Al<sub>8</sub>P<sub>2</sub>As<sub>3</sub>Sb<sub>3</sub> in Cm, neutral V<sub>As</sub> defect (site 2 of 3), 32 atoms per supercell by r2SCAN+rVV10 (remark: doubtful) → total spin magnetic moment of the cell 0.111 Bohr magnetons, maximum local spin moment 0.038 Bohr magnetons
MnGaAlO<sub>4</sub> in Cmcm, neutral Ga<sub>Mn</sub> defect, 28 atoms per supercell by r2SCAN+rVV10 (remark: not the ground state; doubtful: the moment doesn't fit the electron count, so bands are partly filled on this k-mesh) → total spin magnetic moment of the cell 15 Bohr magnetons, maximum local spin moment 4.398 Bohr magnetons
Ca<sub>3</sub>ScCoO<sub>6</sub> in R-3c, Ni<sub>Co</sub> defect, 1 in every 4 substituted by SCAN+rVV10 → total spin magnetic moment of the cell 0.999 Bohr magnetons, maximum local spin moment 0.963 Bohr magnetons
K<sub>2</sub>PdF<sub>3</sub>Cl in Amm2, Ag<sub>Pd</sub> defect, 1 in every 4 substituted by GGA-PBEsol → total spin magnetic moment of the cell 1 Bohr magnetons, maximum local spin moment 0.458 Bohr magnetons
zircon-type ZrSiO<sub>4</sub>, Na<sub>Si</sub> defect, 1 in every 6 substituted by r²SCAN → total spin magnetic moment of the cell 3 Bohr magnetons, maximum local spin moment 0.866 Bohr magnetons
CaPS<sub>3</sub>, Ge<sub>P</sub> defect in a sheet, 1 in every 6 substituted by N12-SX → total spin magnetic moment of the cell 1 Bohr magnetons
AgNi<sub>2</sub>AsO<sub>6</sub> in R3, Zn<sub>Ag</sub> defect, 1 in every 4 substituted by r²SCAN → total spin magnetic moment of the cell 9 Bohr magnetons, maximum local spin moment 1.605 Bohr magnetons
Si in C2/m, neutral V<sub>Si</sub> defect (site 2 of 3), 54 atoms per supercell by r²SCAN (remark: doubtful: the moment doesn't fit the electron count, so bands are partly filled on this k-mesh) → total spin magnetic moment of the cell 1 Bohr magnetons, maximum local spin moment 0.272 Bohr magnetons
Ti3InN in Pm-3m, Y substituting for Ti, 1 in 24 by r²SCAN (remark: doubtful: the moment doesn't fit the electron count, so bands are partly filled on this k-mesh) → total spin magnetic moment of the cell 3.227 Bohr magnetons, maximum local spin moment 0.327 Bohr magnetons
Na<sub>2</sub>ZnO<sub>2</sub> in P2<sub>1</sub>/c, neutral V<sub>Na</sub> defect (site 2 of 2), 40 atoms per supercell by r2SCAN+rVV10 → total spin magnetic moment of the cell 0.926 Bohr magnetons, maximum local spin moment 0.084 Bohr magnetons
beta-Si<sub>3</sub>N<sub>4</sub>, Au<sub>Si</sub> defect, 1 in every 18 substituted by GGA-PBEsol (remark: doubtful: the cell isn't fully relaxed) → total spin magnetic moment of the cell 0.000 Bohr magnetons, maximum local spin moment 0.000 Bohr magnetons
M-YTaO<sub>4</sub> in C2/c, Ru<sub>Ta</sub> defect, 1 in every 4 substituted by r2SCAN+D3(BJ) → total spin magnetic moment of the cell 3 Bohr magnetons, maximum local spin moment 1.626 Bohr magnetons
MgNiO<sub>2</sub> in Pmmm, Mn<sub>Ni</sub> defect, 1 in every 8 substituted by GGA-PBEsol → total spin magnetic moment of the cell 3 Bohr magnetons, maximum local spin moment 3.764 Bohr magnetons
ZrTiI<sub>4</sub>, Nb<sub>Zr</sub> defect in a sheet, 1 in every 6 substituted by r²SCAN → total spin magnetic moment of the cell 1 Bohr magnetons, maximum local spin moment 1.419 Bohr magnetons
In<sub>2</sub>GaAl<sub>5</sub>N<sub>8</sub> in Cm, neutral V<sub>N</sub> defect (site 6 of 8), 32 atoms per supercell by GGA-PBEsol (remark: doubtful: the moment doesn't fit the electron count, so bands are partly filled on this k-mesh) → total spin magnetic moment of the cell 0.778 Bohr magnetons, maximum local spin moment 0.054 Bohr magnetons
Pd<sub>3</sub>NiS<sub>4</sub> in P4<sub>2</sub>/m, neutral V<sub>Ni</sub> defect, 32 atoms per supercell by M11 (remark: doubtful) → total spin magnetic moment of the cell 0.000 Bohr magnetons
BaCa<sub>2</sub>As<sub>2</sub>O<sub>8</sub> in R-3, neutral V<sub>As</sub> defect, 26 atoms per supercell by DD-RSH-CAM → total spin magnetic moment of the cell 1 Bohr magnetons
Zr<sub>3</sub>SnO<sub>8</sub> in P-43m, Bi<sub>Sn</sub> defect, 1 in every 4 substituted by r2SCAN+rVV10 → total spin magnetic moment of the cell 1 Bohr magnetons, maximum local spin moment 0.155 Bohr magnetons
Cd4AsSe2I in I-42m, neutral I vacancy, 32-atom cell by HSE06 (remark: doubtful) → total spin magnetic moment of the cell 0.250 Bohr magnetons, maximum local spin moment 0.009 Bohr magnetons
MgAgCl<sub>3</sub> in R-3, neutral V<sub>Ag</sub> defect, 40 atoms per supercell by LDA → total spin magnetic moment of the cell 0.999 Bohr magnetons, maximum local spin moment 0.184 Bohr magnetons
CaRuO4 in I41/amd, neutral Ca interstitial, 48-atom cell by r2SCAN+rVV10 → total spin magnetic moment of the cell 0.000 Bohr magnetons, maximum local spin moment 0.883 Bohr magnetons
La<sub>2</sub>Ti<sub>2</sub>SiO<sub>9</sub> in C2/m, Ce<sub>La</sub> defect (19-fold site), 1 in every 4 substituted by r²SCAN → total spin magnetic moment of the cell 1 Bohr magnetons, maximum local spin moment 0.703 Bohr magnetons
chalcopyrite AgGaS2 in I-42d, Zr substituting for Ga, 25% Zr by PBEsol+SOC (remark: doubtful: the moment doesn't fit the electron count, so bands are partly filled on this k-mesh) → total spin magnetic moment of the cell 0.785 Bohr magnetons, maximum local spin moment 0.412 Bohr magnetons, largest single-atom μ<sub>orb</sub> (magnitude) 0.034 Bohr magnetons
BiNbO<sub>4</sub> in I4<sub>1</sub>/a, neutral V<sub>Nb</sub> defect, 24 atoms per supercell by GGA-PBEsol (remark: doubtful) → total spin magnetic moment of the cell 0.159 Bohr magnetons, maximum local spin moment 0.014 Bohr magnetons
LiLa<sub>2</sub>FeO<sub>6</sub> in R-3, Au<sub>Li</sub> defect, 1 in every 4 substituted by BLYP (remark: not the ground state) → total spin magnetic moment of the cell 14 Bohr magnetons, maximum local spin moment 2.998 Bohr magnetons
Fr2NaRhF6 in Fm-3m, O at the F position, 1 out of 18 by GGA-PBEsol → total spin magnetic moment of the cell 1 Bohr magnetons, maximum local spin moment 0.435 Bohr magnetons
MnCl<sub>2</sub>Br<sub>2</sub> in P-1, neutral V<sub>Cl</sub> defect, 30 atoms per supercell by CAM-B3LYP → total spin magnetic moment of the cell 19 Bohr magnetons, maximum local spin moment 3.946 Bohr magnetons
HfSeH<sub>2</sub> in R-3m, neutral V<sub>Hf</sub> defect, 32 atoms per supercell by rVV10 (remark: doubtful: the moment doesn't fit the electron count, so bands are partly filled on this k-mesh) → total spin magnetic moment of the cell 0.864 Bohr magnetons, maximum local spin moment 0.357 Bohr magnetons
ZrGe<sub>2</sub>N<sub>4</sub> in R3m, Al<sub>Ge</sub> defect (3-fold site), 1 in every 8 substituted by LDA (remark: doubtful: the moment doesn't fit the electron count, so bands are partly filled on this k-mesh) → total spin magnetic moment of the cell 0.632 Bohr magnetons, maximum local spin moment 0.050 Bohr magnetons
Na2SrSnI6 in R3, neutral Sr vacancy, 40-atom cell by r²SCAN → total spin magnetic moment of the cell 2 Bohr magnetons, maximum local spin moment 0.149 Bohr magnetons
Ag<sub>2</sub>Bi<sub>2</sub>O<sub>2</sub>SSe in P4mm, P<sub>S</sub> defect, 1 in every 4 substituted by r2SCAN+D3(BJ) (remark: doubtful) → total spin magnetic moment of the cell 0.996 Bohr magnetons
AlN in Fm-3m, Ge substituting for N, 1 in 27 by r²SCAN → total spin magnetic moment of the cell 0.999 Bohr magnetons, maximum local spin moment 0.306 Bohr magnetons